Simulation summary

Calculations on Al2C6Cl10N2Se4 [P-1, no. 2] with r2SCAN+D3(BJ) yield an energy of formation of -0.6 eV per atom.
Calculations on corundum-type Mg4O9Ta2 [P-3c1, no. 165] (under biaxial strain of +0.75% in the (0001) plane) with GGA-PBEsol (remark: doubtful) yield a hole mass (harmonic mean over directions) of 2.736 m_e.
Calculations on AgCoRu [Pmm2, no. 25] with vdW-DF2 yield a density of states within about 0.2 eV of the Fermi level of 1.320 states/eV per atom, a spin polarisation near the Fermi level of -51.28 % and a largest spin moment on one atom of 1.755 μB.
Calculations on Co2FeIr12 [I4/m, no. 87] with PET-OMat-S (machine-learned potential) yield a lowest optical phonon at the zone centre (negative if imaginary) of 109.8 cm⁻¹.